First-principles data

We ran r2SCAN on Ac1 Bi1 Cd2 O6 (space group R3) (ordered R3 structure with 50% unlike-atom pairs) and found that its heat of formation is -1.80 eV/atom.
We ran HSE06 on Cs2UO2Cl4 (space group C2/m) (+0.75% biaxial strain in the (001) plane) and found that its calculated Eg^dir is 4.226 eV.
When Co5 Mo1 Ni1 Ti1 (space group Pmm2) is calculated with PBEsol, the volume per atom is 11.2 Å3/atom.
We ran LDA on C6Cl6 (space group P21/c) (remark: doubtful) and found that its electron effective mass is 4.67 m_e.